Eu<sub>2</sub>SnO<sub>4</sub> (#55) / r2SCAN meta-GGA / electron occupation of the 5p subshell per tin atom 0.9 / centroid of the occupied Sn 5p PDOS (E<sub>F</sub> = 0) -6.79 eV / electron occupation of the 2p subshell per oxygen atom 4.9 / centroid of the occupied O 2p PDOS (E<sub>F</sub> = 0) -5.28 eV
La<sub>3</sub>Fe<sub>3</sub>Ga (#63) / r2SCAN meta-GGA / electron occupation of the 5d subshell per lanthanum atom 2.4 / centroid of the occupied La 5d PDOS (E<sub>F</sub> = 0) -1.72 eV / electron occupation of the 4f subshell per lanthanum atom 0.2 / centroid of the occupied La 4f PDOS (E<sub>F</sub> = 0) -1.20 eV / electron occupation of the 3d subshell per iron atom 6.7 / centroid of the occupied Fe 3d PDOS (E<sub>F</sub> = 0) -2.47 eV
Au<sub>2</sub>ZnGa<sub>2</sub> (#194) / r2SCAN meta-GGA / electron occupation of the 5d subshell per gold atom 9.6 / centroid of the occupied Au 5d PDOS (E<sub>F</sub> = 0) -5.25 eV / electron occupation of the 3d subshell per zinc atom 10 / centroid of the occupied Zn 3d PDOS (E<sub>F</sub> = 0) -7.34 eV / electron occupation of the 4s subshell per gallium atom 1.3 / centroid of the occupied Ga 4s PDOS (E<sub>F</sub> = 0) -6.22 eV
ZnTaO<sub>3</sub>F (#2) / r2SCAN meta-GGA / electron occupation of the 3d subshell per zinc atom 9.9 / occupied Zn 3d band centre relative to the VBM -3.89 eV / electron occupation of the 5d subshell per tantalum atom 2.3 / occupied Ta 5d band centre relative to the VBM -3.47 eV / electron occupation of the 2p subshell per oxygen atom 5.0 / occupied O 2p band centre relative to the VBM -2.22 eV
Zr<sub>2</sub>Mo<sub>3</sub>Si<sub>4</sub> (#62) / r2SCAN meta-GGA / electron occupation of the 4d subshell per zirconium atom 3.2 / centroid of the occupied Zr 4d PDOS (E<sub>F</sub> = 0) -2.92 eV / electron occupation of the 4d subshell per molybdenum atom 5.5 / centroid of the occupied Mo 4d PDOS (E<sub>F</sub> = 0) -2.94 eV / electron occupation of the 3p subshell per silicon atom 2.8 / centroid of the occupied Si 3p PDOS (E<sub>F</sub> = 0) -4.09 eV
K<sub>2</sub>BaSrBr<sub>6</sub> (#14) / r²SCAN+rVV10 / electron occupation of the 3p subshell per potassium atom 6.0 / occupied K 3p band centre relative to the VBM -11.68 eV / electron occupation of the 5p subshell per barium atom 6.0 / occupied Ba 5p band centre relative to the VBM -10.80 eV / electron occupation of the 4p subshell per bromine atom 5.8 / occupied Br 4p band centre relative to the VBM -0.76 eV
Hf<sub>8</sub>Fe<sub>2</sub>Pt (#12) / r2SCAN meta-GGA / electron occupation of the 5d subshell per hafnium atom 3.1 / centroid of the occupied Hf 5d PDOS (E<sub>F</sub> = 0) -1.99 eV / electron occupation of the 3d subshell per iron atom 6.9 / centroid of the occupied Fe 3d PDOS (E<sub>F</sub> = 0) -1.74 eV / electron occupation of the 5d subshell per platinum atom 8.8 / centroid of the occupied Pt 5d PDOS (E<sub>F</sub> = 0) -4.36 eV
Li3PmBi2 (P-3m1) / r2SCAN meta-GGA / electron occupation of the 5d subshell per promethium atom 2.0 / electron occupation of the 6s subshell per bismuth atom 1.7 / centroid of the occupied Bi 6s PDOS (E<sub>F</sub> = 0) -11.01 eV / electron occupation of the 6p subshell per bismuth atom 4.3 / centroid of the occupied Bi 6p PDOS (E<sub>F</sub> = 0) -2.49 eV
TaW<sub>2</sub>Mo (#216) / r2SCAN meta-GGA / electron occupation of the 5d subshell per tantalum atom 4.0 / centroid of the occupied Ta 5d PDOS (E<sub>F</sub> = 0) -2.47 eV / electron occupation of the 5d subshell per tungsten atom 4.9 / centroid of the occupied W 5d PDOS (E<sub>F</sub> = 0) -2.60 eV / electron occupation of the 4d subshell per molybdenum atom 5.3 / centroid of the occupied Mo 4d PDOS (E<sub>F</sub> = 0) -2.51 eV
C<sub>4</sub>H<sub>8</sub>AgNO<sub>3</sub>S<sub>2</sub> (#14) / r²SCAN+rVV10 / electron occupation of the 2p subshell per nitrogen atom 1.8 / occupied N 2p band centre relative to the VBM -8.64 eV / electron occupation of the 1s subshell per hydrogen atom 0.7 / occupied H 1s band centre relative to the VBM -6.23 eV / electron occupation of the 3p subshell per sulfur atom 3.9 / occupied S 3p band centre relative to the VBM -3.90 eV
Nb<sub>5</sub>VW<sub>2</sub> (#139) / r2SCAN meta-GGA / electron occupation of the 4d subshell per niobium atom 4.3 / centroid of the occupied Nb 4d PDOS (E<sub>F</sub> = 0) -1.87 eV / electron occupation of the 3d subshell per vanadium atom 3.8 / centroid of the occupied V 3d PDOS (E<sub>F</sub> = 0) -1.29 eV / electron occupation of the 5d subshell per tungsten atom 4.9 / centroid of the occupied W 5d PDOS (E<sub>F</sub> = 0) -2.03 eV
YPtAl (P21/m) / r2SCAN meta-GGA / electron occupation of the 4d subshell per yttrium atom 2.0 / centroid of the occupied Y 4d PDOS (E<sub>F</sub> = 0) -2.71 eV / electron occupation of the 5d subshell per platinum atom 9.0 / centroid of the occupied Pt 5d PDOS (E<sub>F</sub> = 0) -3.91 eV / electron occupation of the 3p subshell per aluminum atom 2.3 / centroid of the occupied Al 3p PDOS (E<sub>F</sub> = 0) -3.12 eV